First-principles data

Formula; Symmetry; Method; Remark; Theoretical optical absorption onset relative to Eg [eV]; Direct-transition absorption onset at α = 10 × 10⁴ cm⁻¹ [eV]; α_dir(589 nm) [per μm]; Ideal solar cell efficiency for a 0.5 μm thick absorber with direct absorption only [%]
Br6CsMoNa; P312; r2SCAN+U+rVV10 shifted to the HSE06 gap; -; 0.22; 2.36; 3.2; 24.1
ErPSe4; P-1; r2SCAN+rVV10 shifted to the HSE06 gap; 4f levels left out; 0.44; 3.15; 0.61; 15.0
PS4SnTl; Pna21; r2SCAN+rVV10 shifted to the HSE06 gap; -; 0.29; 2.97; 0.00; 11.7
Cs3GaTe3; C2/m; r2SCAN+rVV10 shifted to the HSE06 gap; -; 0.36; 3.24; 0.00; 7.1
MnO6Sn2; P42/mnm; r2SCAN+U shifted to the HSE06 gap; -; 0.94; 3.84; 0.00; 1.7
Ca4N2Pd; Cmcm; r2SCAN shifted to the HSE06 gap; -; 0.17; 1.04; 32; 22.8
AgAlNa2P2; Ibam; r2SCAN shifted to the HSE06 gap; -; 0.24; 2.70; 1.2; 20.9
zinc oxide; P63mc; r2SCAN shifted to the HSE06 gap; -; 0.01; 3.08; 0.00; 13.5
Cs2CeHo2Se6; C2/m; r2SCAN+rVV10 shifted to the HSE06 gap; 4f levels left out; 0.28; 2.56; 0.024; 15.0
Cs2CuF6; I4/mmm; r2SCAN shifted to the HSE06 gap; -; 0.09; 3.56; 1.6; 8.1
Cl5HgNi; C2/c; r2SCAN+U+rVV10 shifted to the HSE06 gap; -; 0.08; 1.76; 10; 31.1
stannite-type Cu2SiTe4Zn; -; r2SCAN+rVV10 shifted to the HSE06 gap; -; 0.19; 1.92; 17; 26.5
AuTe2Y; Ima2; r2SCAN+rVV10 shifted to the HSE06 gap; -; 0.41; 1.10; 46; 10.9
CoO8Pb2Pu; P2/m; r2SCAN shifted to the HSE06 gap; -; 0.32; 3.16; 0.00; 8.2
cobalt gallate; Imma; r2SCAN+U shifted to the HSE06 gap; -; 1.29; 4.67; 0.00; 1.0
FrO8RuS2; C2/m; r2SCAN shifted to the HSE06 gap; -; 0.41; 3.48; 0.00; 3.1
CrCsOP2S6; C2; r2SCAN+rVV10 shifted to the HSE06 gap; -; 0.02; 2.28; 0.94; 28.7
AgAuO2; P21/c; r2SCAN shifted to the HSE06 gap; -; 0.28; 2.57; 1.5; 17.2
AtCl3Tl4; Cmmm; r2SCAN+rVV10 shifted to the HSE06 gap; -; 0.30; 3.58; 0.00; 8.5
Na2TlAgCl6; R3; r2SCAN+rVV10 shifted to the HSE06 gap; -; 0.20; 2.67; 0.45; 17.6
PbSnTe2; R3m; r2SCAN+rVV10 shifted to the HSE06 gap; -; 0.72; 1.34; 80; 8.6
Ca2MoN3; P-1; r2SCAN shifted to the HSE06 gap; -; 0.17; 2.59; 1.6; 19.7
Zn2NiSbO6; P21/m; r2SCAN+U shifted to the HSE06 gap; -; 0.22; 1.95; 20; 25.1
Li3BiS3; R-3; r2SCAN shifted to the HSE06 gap+SOC; -; 0.14; 2.64; 0.00; 13.5
C6H7K2NO9S; P-1; r2SCAN+rVV10 shifted to the HSE06 gap; -; 0.01; 2.90; 0.00; 6.3
Bi3Ca3Dy; Cc; r2SCAN+rVV10 shifted to the HSE06 gap; 4f levels left out; 0.32; 1.50; 35; 20.6
C6H2O2N2Cl2; P-1; r2SCAN+rVV10 shifted to the HSE06 gap; -; 0.06; 2.61; 0.00; 9.4
BiSb3Te6; R-3m; r2SCAN+rVV10 shifted to the HSE06 gap; -; 0.20; 1.01; 110; 14.3
BiMnIn2S6; P-1; r2SCAN shifted to the HSE06 gap; -; 0.27; 2.36; 7.6; 20.4
BaCeNa2Se4; P2/m; r2SCAN+rVV10 shifted to the HSE06 gap; -; 0.25; 2.16; 6.7; 23.1
AsBiCa2Rb2; P4mm; r2SCAN+rVV10 shifted to the HSE06 gap; -; 0.11; 2.52; 2.1; 24.8
RbNbBr3Cl3; R3m; r2SCAN+rVV10 shifted to the HSE06 gap; -; 0.03; 2.79; 0.00; 13.4